First-principles data

Compound; Space group; System; Method; Remark; Result; lab value
K5LiPb3I12; P2/m; -; HSEsol; -; mean atomic volume 45 A^3/atom; -
FeSi (010); C2/m; -; DFT-r2SCAN; -; E_surf 2.0 J m-2; -
WV (112); Imma; -; DFT-r2SCAN; -; E_surf 3.1 J m-2; -
TaF4; I4/mmm; -; r2SCAN+D4; -; mean atomic volume 13 A^3/atom; -
AlBeScSiC3; P6_3mc; -; DFT-r2SCAN; -; magnetic moment per atom 0.0 μB per atom; -
Ir3TbB2 (21-31); P6/mmm; -; DFT-r2SCAN; -; workfunction 4.4 eV; -
NaReO4; I41/a; -; DFT-r2SCAN; -; "D_calc 5.49 g/cm3; decomposition energy ΔE_d (compound minus competing phases) -191 meV/atom; cohesive energy E_c 5.31 eV/atom"; density 5.39 g/cm³
Zn2SiO4 (110); I-42d; atoms: as cut; DFT-r2SCAN; -; "semilocal ionisation potential IP = E_vac − E_V 8.51 eV; χ (semilocal DFT) 5.11 eV"; -
NaYNiGa3; I-4m2; -; DFT-r2SCAN; -; bulk elastic modulus 52 GPa; -
Zr2LaN3; P6_3/mmc; -; DFT-r2SCAN; -; "G 132 GPa; Young's modulus 325 GPa"; -
Mo2O3; Ia-3; -; r2SCAN+U; -; formation energy per atom -1.8 eV/atom; -
Al6MgSiAs8 (120); Pmn2_1; -; DFT-r2SCAN; -; E_surf 0.7 J m-2; -
Cu4In3Ga5; P4/mbm; (201) surface; DFT-PBEsol; perhaps lowered by a distortion; E_surf 0.5 J m-2; -
BeZn3Te4; P3m1; -; DFT-HSE06; -; computed energy band gap 2.6 eV; -
Sn5Ga3Co8Ta8Li3; R3m; -; DFT-r2SCAN; -; "G 99 GPa; Young's modulus 250 GPa"; -
Mo3Ge2Si4; I4/mmm; -; DFT-r2SCAN; -; mean atomic volume 14 A^3/atom; -
Mo15FeMg8O32; R-3m; -; r2SCAN+U; -; bulk elastic modulus 159 GPa; -
AuNiCa2; Amm2; -; DFT-r2SCAN; -; mean atomic volume 24 A^3/atom; -
CoMnSi2 (101); P2_1; -; DFT-r2SCAN; -; E_surf 1.8 J m-2; -
Pd2ZrY (011); Amm2; -; DFT-r2SCAN; -; E_surf 1.5 J m-2; -
SrLaZnSbO6; P21; -; DFT-r2SCAN; -; mean atomic volume 13 A^3/atom; -
PrPt4Tl; I4/mmm; -; DFT-r2SCAN; -; mean atomic volume 21 A^3/atom; -
half-Heusler SnAuSc; F-43m; -; DFT-r2SCAN; -; bulk elastic modulus 101 GPa; -
Al2O5Te; P-1; -; DFT-r2SCAN; -; static dielectric constant 9; -